First-principles data

Crystal; Space group; Functional; Result
ordered Sn0.5Ge0.5Te2; P-3m1; rev-vdW-DF2; "density 6.561 g/cm³; ⟨dNN⟩ 3.007 Å; cell parameter a 4.333 Å; cell parameter along the c axis 10.92 Å; mean distance between the tellurium site and the 3 closest atoms 3.007 Å"
AlAg2Co2As; P3m1; rSCAN; calculated E_gap 0.00 eV